First-principles data

Compound & Case & Theory & Remark & Marcus barrier height for electron trapping at the defect with charge +1 [eV] \\
\hline
diamond cubic Si & Se(Si)-N(Si) pair, net magnetization 0 μB (q = +1), 1 μB (q = 0) & DD-r²SCAN & depends on the cell's size; such barriers missed their lab check, and real ones can be far lower & 0.18 \\